Simulation summary

CaMg6Y in P-6m2, hexagonal, neutral antisite Y on the Mg sublattice (Y_Mg) (site 1 of 2), supercell size: 48 atoms, reference: pure elements; DFT-PBEsol; ΔEf: 0.36 eV
Nb2VPd9 in P4/mmm, tetragonal, neutral antisite vanadium on the Nb sublattice, supercell size: 24 atoms, reference: pure elements; r²SCAN+D3(BJ) (remark: doubtful: it includes the strain energy of another functional's geometry); ΔEf: 0.28 eV
CaPt2B2C in I4/mmm, tetragonal, neutral C monovacancy (V_C), supercell size: 30 atoms, reference: pure elements; DFT-HSE06 (remark: doubtful: it includes the strain energy of another functional's geometry); ΔEf: 0.79 eV
Sc4RuInGa2 in R-3m, neutral In-on-Sc antisite (8-fold site), 32-atom cell, from the pure elements; DFT-r2SCAN; ΔEf: 1.74 eV
Nb2WMoSe8 in P3m1, trigonal, neutral Se monovacancy (V_Se) (site 4 of 8), supercell size: 36 atoms, reference: pure elements; PET-OMat-S (machine-learned potential) (remark: doubtful: it includes the strain energy of another functional's geometry); ΔEf: 3.29 eV
Ge3Sb2SeTe5 in Cm, monoclinic, neutral Ge monovacancy (V_Ge) (site 1 of 3), supercell size: 33 atoms, reference: pure elements; vdW-DF-cx (remark: doubtful: it includes the strain energy of another functional's geometry); ΔEf: 0.46 eV
HfZr4TiN6 in Pm, monoclinic, neutral Zr monovacancy (V_Zr) (site 4 of 4), supercell size: 24 atoms, reference: pure elements; PET-MAD-S 1.6 (machine-learned potential); ΔEf: 2.75 eV
Ti2Ru3IrAl2 in P4/mmm, tetragonal, neutral Ti monovacancy (V_Ti), supercell size: 32 atoms, reference: pure elements; DFT-r2SCAN; ΔEf: 5.30 eV
Au2InAl3 in P-4m2, tetragonal, neutral Au self-interstitial (Au_i), supercell size: 24 atoms, reference: pure elements; r²SCAN+D3(BJ) (remark: doubtful: it includes the strain energy of another functional's geometry); ΔEf: 0.80 eV
Pd2AuSe3 in P-3m1, neutral Pd interstitial, 36-atom cell, from the pure elements; r²SCAN+SOC (remark: doubtful: it includes the strain energy of another functional's geometry); ΔEf: -0.16 eV
In4AlN2As3 in P1, triclinic, neutral N self-interstitial (N_i), supercell size: 30 atoms, reference: pure elements; DFT-r2SCAN; ΔEf: 1.97 eV
W7Mo5 in Cmmm, neutral Mo-on-W antisite (site 2 of 3), 24-atom cell, Mo-rich; DFT-r2SCAN; ΔEf: 0.00 eV
Ta3TiC3Si in Cm, monoclinic, neutral H at an interstitial site (H_i), supercell size: 24 atoms, reference: pure elements; DFT-HSE06 (remark: doubtful: it includes the strain energy of another functional's geometry); ΔEf: 0.19 eV
BeCd2HgTe4 in Pmm2, orthorhombic, neutral antisite Hg on the Te sublattice (Hg_Te) (next to 2 Cd and 2 Hg), supercell size: 32 atoms, reference: pure elements; DFT-r2SCAN; ΔEf: 1.67 eV
La4Rh3 in I-43d, cubic, neutral La self-interstitial (La_i), supercell size: 28 atoms, chemical potential limit: Rh-rich; r²SCAN+SOC (remark: doubtful: it includes the strain energy of another functional's geometry); ΔEf: 3.40 eV
TiMoAl4 in I-4m2, tetragonal, neutral Mo monovacancy (V_Mo), supercell size: 48 atoms, reference: pure elements; DFT (LDA) (remark: doubtful: it includes the strain energy of another functional's geometry); ΔEf: 0.42 eV